DFT results

B4Fe4Pr [No. 86]; r²SCAN; crystallographic density D_x: 6.86 g/cm³; E_compound − E_competing phases: 53 meV/atom; N(E_F): 0.43 per eV per atom
Al3CoHf2 [No. 194]; r²SCAN; crystallographic density D_x: 8.56 g/cm³; E_compound − E_competing phases: 2 meV/atom; E_coh: 5.25 eV atom⁻¹; N(E_F): 0.49 per eV per atom
Be2CdSe3 [No. 9]; r²SCAN; crystallographic density D_x: 4.97 g/cm³; E_compound − E_competing phases: 44 meV/atom; E_coh: 3.55 eV atom⁻¹
CoGaY [No. 62], spin-unpolarized; r²SCAN; crystallographic density D_x: 6.93 g/cm³; E_coh: 4.27 eV atom⁻¹; N(E_F): 0.813 per eV per atom
Ti2Sn3 [Cmce]; r²SCAN; crystallographic density D_x: 7.15 g/cm³; E_compound − E_competing phases: -12 meV/atom; E_coh: 4.10 eV atom⁻¹; N(E_F): 0.40 per eV per atom
lithium chromate(V) [No. 31]; r2SCAN+U; crystallographic density D_x: 2.73 g/cm³; E_compound − E_competing phases: -39 meV/atom
F6Mg2Pb [No. 162]; r²SCAN; crystallographic density D_x: 4.90 g/cm³; E_compound − E_competing phases: 24 meV/atom; E_coh: 4.67 eV atom⁻¹
rock-salt CsH [Fm-3m]; r²SCAN; crystallographic density D_x: 3.43 g/cm³; E_coh: 1.77 eV atom⁻¹; vs experiment: density 3.42 g/cm³ (cubic, 298 K), cohesive energy 1.78 eV per atom
YRhGa [Pnma]; GGA-PBEsol; crystallographic density D_x: 7.88 g/cm³; E_compound − E_competing phases: -48 meV/atom; N(E_F): 0.60 per eV per atom
triclinic nickel(II) metavanadate; r2SCAN+U; crystallographic density D_x: 4.36 g/cm³; E_compound − E_competing phases: 0 meV/atom
Ir13Ni3 [No. 38]; r²SCAN; crystallographic density D_x: 20.27 g/cm³; E_compound − E_competing phases: 80 meV/atom; E_coh: 6.59 eV atom⁻¹; N(E_F): 1.09 per eV per atom
BNa2O3Rb [No. 59]; r²SCAN; crystallographic density D_x: 3.32 g/cm³; E_compound − E_competing phases: -31 meV/atom; E_coh: 4.66 eV atom⁻¹
Mg2O5Te [No. 15]; r²SCAN; crystallographic density D_x: 4.80 g/cm³; E_compound − E_competing phases: 10 meV/atom; E_coh: 4.60 eV atom⁻¹
Ni3VTe4 [P-3m1]; r²SCAN; crystallographic density D_x: 7.73 g/cm³; E_compound − E_competing phases: 87 meV/atom; E_coh: 3.69 eV atom⁻¹; N(E_F): 0.54 per eV per atom
AlB2-type manganese diboride; r²SCAN; crystallographic density D_x: 5.38 g/cm³; E_compound − E_competing phases: 3 meV/atom; E_coh: 5.54 eV atom⁻¹; N(E_F): 0.08 per eV per atom; vs experiment: density 5.3 g/cm³
Br6KRb2Sb [No. 225]; r²SCAN; crystallographic density D_x: 3.33 g/cm³; E_compound − E_competing phases: 66 meV/atom; E_coh: 2.73 eV atom⁻¹
double perovskite barium magnesium tungstate [No. 225]; r²SCAN; crystallographic density D_x: 7.21 g/cm³; E_compound − E_competing phases: -54 meV/atom; E_coh: 6.08 eV atom⁻¹
AlFe4Ge [No. 12]; r²SCAN; crystallographic density D_x: 7.20 g/cm³; E_compound − E_competing phases: 39 meV/atom; E_coh: 4.46 eV atom⁻¹; N(E_F): 0.42 per eV per atom
CrGaNiO4 [No. 91]; r2SCAN+U; crystallographic density D_x: 5.74 g/cm³; E_compound − E_competing phases: -29 meV/atom
Li2Mo3S4 [No. 1]; r²SCAN; crystallographic density D_x: 4.81 g/cm³; E_compound − E_competing phases: -18 meV/atom; E_coh: 4.62 eV atom⁻¹
O30Ti7W6 [No. 143]; r²SCAN; crystallographic density D_x: 6.01 g/cm³; E_compound − E_competing phases: 74 meV/atom; E_coh: 6.58 eV atom⁻¹; N(E_F): 0.22 per eV per atom
BaN2Th [No. 194]; r²SCAN; crystallographic density D_x: 8.40 g/cm³; E_compound − E_competing phases: -89 meV/atom; E_coh: 5.81 eV atom⁻¹
HfO4W [No. 12]; r²SCAN; crystallographic density D_x: 10.27 g/cm³; E_compound − E_competing phases: 139 meV/atom; E_coh: 7.10 eV atom⁻¹
O8SnZr3 [No. 215]; r²SCAN; crystallographic density D_x: 6.41 g/cm³; E_compound − E_competing phases: 48 meV/atom; E_coh: 6.81 eV atom⁻¹
Ca3N3V [No. 63]; r²SCAN; crystallographic density D_x: 3.20 g/cm³; E_compound − E_competing phases: -38 meV/atom; E_coh: 4.88 eV atom⁻¹
O3PdSr2 [No. 71]; r2SCAN+rVV10; crystallographic density D_x: 6.13 g/cm³; E_compound − E_competing phases: -39 meV/atom; E_coh: 5.14 eV atom⁻¹; vs experiment: density 6.06 g/cm³ (X-ray density, X-ray powder diffraction)
Li2FeSiO4 [Pmn21]; r2SCAN+U; crystallographic density D_x: 3.27 g/cm³; E_compound − E_competing phases: -24 meV/atom
C4TaZr3 [No. 221]; r²SCAN; crystallographic density D_x: 8.35 g/cm³; E_compound − E_competing phases: 26 meV/atom; E_coh: 7.87 eV atom⁻¹; N(E_F): 0.20 per eV per atom
KWSbO6 [Ima2]; r²SCAN; crystallographic density D_x: 5.35 g/cm³; E_compound − E_competing phases: -27 meV/atom; E_coh: 5.23 eV atom⁻¹; vs experiment: KWSbO6 (pyrochlore-related, Fd-3m): density 5.4886 g/cm³ (powder, calculated from X-ray cell)
AsSeSi [No. 12]; r2SCAN+rVV10; crystallographic density D_x: 4.14 g/cm³; E_compound − E_competing phases: 57 meV/atom; E_coh: 3.78 eV atom⁻¹
ScHf3N4 [R-3m]; r²SCAN; crystallographic density D_x: 11.46 g/cm³; E_coh: 7.28 eV atom⁻¹; N(E_F): 0.264 per eV per atom
ZnSc2O4 [Fd-3m]; r²SCAN; crystallographic density D_x: 4.38 g/cm³; E_compound − E_competing phases: 41 meV/atom; E_coh: 6.17 eV atom⁻¹